DFT results

| compound | symmetry | functional | hole mass (harmonic mean over directions) [m_e] | highest zone-centre vibration of the computed cell [cm⁻¹] |
|---|---|---|---|---|
| cubic ReSSe | F-43m | r²SCAN | 0.536 | 473.5 |